Computed values

In2AgCuS2Se2 (P1)
functional: WC
remark: doubtful: it includes the strain energy of another functional's geometry
excess enthalpy over a mechanical mixture of Cc AgInSSe and Cc CuInSSe: 3.299 meV atom⁻¹